First-principles data

Hf$_{27}$Si$_{5}$ (P2$_{1}$/m, monoclinic), no spin
functional: r2SCAN
average volume per atom: 20.8 Å^3/atom

SnGa$_{4}$Rh$_{8}$Mn$_{2}$Zr$_{3}$ (P3m1, trigonal)
functional: r2SCAN
average volume per atom: 15.4 Å^3/atom